{"compound": "ordered Ge0.75Si0.25", "space_group": "Pmma, no. 51", "system": "substitutional Ga impurity at the Ge site (site 3 of 3), 1 out of 24", "method": "MACE-MPA-0 (machine-learned potential)", "energy of substitution [eV]": 0.18}
{"compound": "Hf3TaS2Se6", "space_group": "P2/m, no. 10", "system": "2D form, 2 layers thick", "method": "rev-vdW-DF2", "remark": "doubtful", "mean density of states in a window of roughly ±0.2 eV centred on E_F [states/eV per atom]": 0.371}